Calculated properties

RhPt [R-3m], +2.4% shear strain between [1-100] and [11-20]; GGA-PBEsol; lowest optical phonon frequency at Γ (imaginary shown as negative): 123.0 cm-1
HfO2 (hafnium(IV) oxide) [P42/nmc], -1% (001) biaxial strain; CHGNet 0.3.0 (machine-learned potential); lowest optical phonon frequency at Γ (imaginary shown as negative): -103.5 cm-1
2H-carborundum, -1.2% (10-10) biaxial strain; GFN1-xTB (tight binding); lowest optical phonon frequency at Γ (imaginary shown as negative): 229.4 cm-1
GaB5N4P2 [Amm2]; PET-MAD-S 1.6+D3(BJ) (machine-learned potential); lowest optical phonon frequency at Γ (imaginary shown as negative): -82.53 cm-1
InGaP2 [P3m1]; LDA; lowest optical phonon frequency at Γ (imaginary shown as negative): 59.77 cm-1
HfTaSi2 [P4/mmm]; MACE-MPA-0 (machine-learned potential); lowest optical phonon frequency at Γ (imaginary shown as negative): 58.47 cm-1
AsI3 (arsenous iodide) [P63]; LDA; lowest optical phonon frequency at Γ (imaginary shown as negative): 46.50 cm-1
PbCd3Se2Te2 [Pm]; SevenNet-l3i5 (machine-learned potential); lowest optical phonon frequency at Γ (imaginary shown as negative): 10.97 cm-1
hexagonal-diamond Ge [P63/mmc]; PET-OMAD-S (machine-learned potential); lowest optical phonon frequency at Γ (imaginary shown as negative): 60.51 cm-1
CaAgAs [P-62m], +1.6% biaxial strain in the (0001) plane, other dimensions held; PET-MAD-S 1.6 (machine-learned potential); lowest optical phonon frequency at Γ (imaginary shown as negative): 66.02 cm-1
K2PdBr4 (dipotassium tetrabromopalladate) [P4/mmm], in the K2PdCl4 lattice; GGA-PBEsol; lowest optical phonon frequency at Γ (imaginary shown as negative): 66.80 cm-1
RuNiCl6, nanosheet; MACE-MPA-0 (machine-learned potential); lowest optical phonon frequency at Γ (imaginary shown as negative): 97.55 cm-1
Ge3SSe2 [Immm]; PET-MAD-S 1.6 (machine-learned potential); lowest optical phonon frequency at Γ (imaginary shown as negative): -141.9 cm-1
VMoN2 [P-6m2], -1% (0001) biaxial strain; GGA-PBEsol; lowest optical phonon frequency at Γ (imaginary shown as negative): 153.5 cm-1
zinc blende aluminium nitride, +1% (111) biaxial strain; PBE+D3(BJ)-ATM; lowest optical phonon frequency at Γ (imaginary shown as negative): 634.1 cm-1
fluorite-type Al2Cu [Fm-3m], -3% biaxial strain in the (001) plane; GGA-PBEsol; lowest optical phonon frequency at Γ (imaginary shown as negative): 260.7 cm-1